r²SCAN ΔSCF predicts that an In atom (neighbours O at 2.09, 2.10, 2.11, 2.24 and 2.42 Å; nearest metal Ga at 3.05 Å; 3.4 Å from the defect) at interstitial H (charge +1; as a hydroxyl; nearest metals Zn at 2.4 Å, Zn at 2.4 Å, Zn at 2.7 Å, In at 2.8 Å and Ga at 2.9 Å) in low-density a-InGaZnO$_4$ model with ρ = 5.24 g·cm⁻³ (remark: not checked against measurements; a learned potential made the glass; includes a lasting rearrangement of the glass; without the cell's charged background, about 0.2 eV higher per unit of positive charge) has a core-level In 3d binding-energy shift (relative to its element's mean in the defect-free film) of 0.34 eV.